DFT results

Calculations on Ti$_{4}$FeRh (P4/mmm, #123) (ε_[110] = -1%, uniaxial) with PET-OMat-S (machine-learned potential) yield a volume of 14.8 Å³ per atom.
With PBEsol, we obtain for K$_{2}$GeBr$_{3}$Cl$_{2}$I (Cm, #8) (remark: doubtful) a hole mass (harmonic mean over directions) of 1.400 m_e.
With rev-vdW-DF2, we obtain for Zr2IClBr4 (Cm) (Cm order with 67% unlike pairs) (remark: doubtful: it relaxed to a cell whose proportions differ from the given one's by over 8%) an energy relative to the Amm2 order of 1.375 meV/atom.
With r2SCAN+D3(BJ), we obtain for C$_{6}$H$_{14}$N$_{4}$O$_{6}$ (P2$_{1}$/c, #14) (biaxial ε$_{∥}$ = +4.5%, (100) plane) a computed band gap of 3.49 eV.